Task: estimate the HSE06 hybrid DFT result for the (110) facet of HNSr [I4mm, #107] (film 7.9 angstroms in thickness) (remark: doubtful: the cell's symmetry or starting geometry may have kept it from a lower structure).
Answer: surface energy 0.21 J/m²

Q: What does HSE03 give for Co substituting for Cu (site 1 of 2) in Cu3BiS4 [I-42m] (16.7% Co)?
A: The density of states within about 0.4 eV of the Fermi level is 0.352 states/eV per atom.

Q: What does PBEsol0 give for Ce<sub>Ac</sub> in AcH<sub>6</sub>Ir [R-3m, #166] (1 of 4 replaced) (remark: doubtful)?
A: The computed widest gap near the Fermi level is 4.178 eV.

Q: What does DFT (PBEsol) give for Pb<sub>Mo</sub> in A15 trimolybdenum silicide [Pm-3n, #223] (1 of 24 replaced) (remark: doubtful: the average over energy may be far from the value at the Fermi level itself, and can even change the other way)?
A: The density of states within about 0.4 eV of the Fermi level is 0.537 states/eV per atom.

Task: estimate the HSE06 hybrid DFT result for the (11-20) facet of CrHfN<sub>3</sub>Ti [P3m1, #156] (film 7.7 angstroms in thickness) (remark: not the ground state; doubtful: it includes the strain energy of another functional's geometry).
Answer: surface energy 2.51 J/m²

Q: What does DFT (PBEsol) give for Ca<sub>3</sub>Sn [P6<sub>3</sub>/mmc, #194]?
A: The elastic constant C33 is 72.10 GPa, the elastic constant C44 is 24.88 GPa, the Poisson's ratio (Hill average) is 0.216, the longitudinal speed of sound in a polycrystal is 4.348 km/s, the transverse speed of sound in a polycrystal is 2.617 km/s and the elastic Debye temperature is 277.0 K.

Q: What does HSE06+D3(BJ) give for Cl<sub>S</sub> (next to 2 In and 1 Sc) in InS<sub>3</sub>Sc [Cc, #9] (1 of 18 replaced) (remark: doubtful: it includes the strain energy of another functional's geometry)?
A: The substitution energy is 0.88 eV.

Task: estimate the r2SCAN+rVV10 result for As<sub>Si</sub> (site 1 of 5) in Co<sub>2</sub>NiSi<sub>5</sub>V [P3m1, #156] (1 of 20 replaced).
Answer: density of states within about 0.4 eV of the Fermi level 0.236 states/eV per atom

Task: estimate the WC result for the (110) facet of AlCuNi<sub>2</sub> [Pmmm, #47] (film 6.2 angstroms in thickness) (remark: doubtful: it includes the strain energy of another functional's geometry).
Answer: surface energy 1.86 J/m²

Q: What does PET-OMat-S (machine-learned potential) give for CoGaRuZr [F-43m, #216]?
A: The volume is 14.8 Å³ per atom.

Q: What does DFT (PBEsol) give for Hf<sub>5</sub>MoRu<sub>4</sub> [P4/mmm, #123]?
A: The density of states within about 0.2 eV of the Fermi level is 0.461 states/eV per atom, the shear modulus (Hill average) is 95.04 GPa, the Young's modulus (Hill average) is 246.8 GPa, the elastic constant C11 is 360.8 GPa, the elastic constant C12 is 141.5 GPa and the elastic constant C13 is 117.3 GPa.

Task: estimate the HISS result for the (100) facet of SrS<sub>3</sub> (strontium trisulfide) [Aea2, #41] (film 16.9 angstroms in thickness) (remark: doubtful: it includes the strain energy of another functional's geometry).
Answer: surface energy 0.30 J/m²

Task: estimate the vdW-DF-cx result for Ga<sub>Mg</sub> in MgO (magnesium oxide) (Ga doping level: 6.25%) (remark: doubtful: the moment doesn't fit the electron count, so bands are partly filled on this k-mesh).
Answer: computed widest gap near the Fermi level 3.384 eV and computed gap between filled and empty levels 0.000 eV
Experiment gives undoped MgO (rocksalt, Fm-3m) a band gap of 7.5 eV (direct).

Q: What does r2SCAN meta-GGA give for FeHfO<sub>9</sub>RuSr<sub>3</sub> [P3m1, #156]?
A: The volume is 12.2 Å³ per atom.

Task: estimate the DFT (PBEsol) result for Ag<sub>3</sub>Au<sub>10</sub>Ga<sub>9</sub>In<sub>2</sub>La<sub>6</sub> [P2, #3] (two widely spaced dopants).
Answer: density of states within about 0.4 eV of the Fermi level 0.536 states/eV per atom and interaction energy of the pair (negative for attraction) 0.147 eV

Task: estimate the DFT (PBEsol) result for Ge<sub>S</sub> in chalcopyrite copper gallium sulfide (1 of 16 replaced).
Answer: computed widest gap near the Fermi level 0.257 eV and computed gap between filled and empty levels 0.000 eV
In experiments on undoped CuGaS2 (chalcopyrite, I-42d), the band gap is 2.43 eV (300 K).

Task: estimate the optB86b-vdW result for B<sub>Si</sub> in Cu<sub>2</sub>S<sub>2</sub>Se<sub>2</sub>SiZn [Fmm2, #42] (1 of 4 replaced) (remark: doubtful: it includes the strain energy of another functional's geometry).
Answer: substitution energy 0.97 eV

Q: What does optB86b-vdW give for a (110)-oriented slab of MnMoV<sub>2</sub> (roughly 8 Å in thickness, outermost Mn sites occupied by Fe)?
A: The work function is 4.82 eV.

Q: What does PET-MAD-S 1.6 (machine-learned potential) give for Pd2Sn2Te7Se [P1]?
A: The bulk modulus is 25 GPa.

Task: estimate the r2SCAN meta-GGA result for the (001) facet of Fe<sub>2</sub>Ni<sub>5</sub> [C2/c, #15] (film 12.7 angstroms in thickness).
Answer: magnetic moment 1.40 μB per atom

Task: estimate the HSE06 hybrid DFT result for BrClCs<sub>2</sub>I<sub>2</sub>Sn [C2/m, #12].
Answer: energy of mixing from Cs2SnCl2I2 and Cs2SnBr2I2 in the I4/mmm structure 1.321 meV/atom

Task: estimate the MS1 result for neutral V<sub>Co</sub> (next to 8 Co, 2 Ta and 2 Ti) in Co<sub>12</sub>NbTaTi<sub>2</sub> [P4/mmm, #123] (periodic cell with 32 atoms).
Answer: density of states within about 0.4 eV of the Fermi level 0.518 states/eV per atom, spin polarisation near the Fermi level -58.38 %, net spin moment of the cell 17.45 μB and largest spin moment on one atom 1.244 μB

Q: What does DFT (PBEsol) give for Bi substituting for Al (next to 10 Al and 2 Mo) in MoAl5 [R-3c] (2.5% Bi)?
A: The density of states within about 0.4 eV of the Fermi level is 0.316 states/eV per atom.

Q: What does r2SCAN meta-GGA give for Fr2ThI6 [P-3m1]?
A: The volume is 50.3 Å³ per atom.

Task: estimate the HSE03 result for the (100) facet of FeScZr<sub>2</sub> [Pnma, #62] (film 9.4 angstroms in thickness).
Answer: work function 3.40 eV

Task: estimate the SCAN result for GeTe<sub>2</sub> (germanium ditelluride) [I-42d, #122] (remark: doubtful: it includes the strain energy of another functional's geometry).
Answer: formation energy 0.02 eV per atom

Q: What does PET-MAD-S 1.6 (machine-learned potential) give for the (001) facet of rock-salt gallium telluride [Fm-3m, #225] (film 14.5 angstroms in thickness)?
A: The surface energy is 0.29 J/m².

Q: What does DFT (PBEsol) give for neutral V<sub>N</sub> (site 5 of 5) in CN<sub>5</sub>NbTi<sub>5</sub> [P3m1, #156] (periodic cell with 48 atoms) (remark: doubtful: the k-mesh, or the interpolation on it, may be too coarse)?
A: The density of states within about 0.4 eV of the Fermi level is 0.386 states/eV per atom.

Q: What does r2SCAN+D3(BJ) give for Se<sub>S</sub> in HfS<sub>2</sub>SnTe<sub>2</sub> [P-3m1, #164] (1 of 8 replaced)?
A: The lattice constant a is 3.808 Å, the lattice constant c is 12.71 Å, the mean distance from the doped site to its 3 nearest neighbours is 2.715 Å and the change in volume per atom is 1.006 %.

Task: estimate the DFT-LDA result for the (010) surface of FeGeOS [P212121] (7.2 Å film).
Answer: density of states within about 0.2 eV of the Fermi level 0.598 states/eV per atom, spin polarisation near the Fermi level -65.73 % and largest spin moment on one atom 2.232 μB

Q: What does HSE06 hybrid DFT give for the (010) surface of GeSiN2O [Cc] (5.6 Å film)?
A: The ionization energy is 7.18 eV.

Task: estimate the HSE06 hybrid DFT result for the (11-20) facet of GaInPd<sub>2</sub> [P6<sub>3</sub>/mmc, #194] (film 8.3 angstroms in thickness).
Answer: density of states within about 0.2 eV of the Fermi level 0.332 states/eV per atom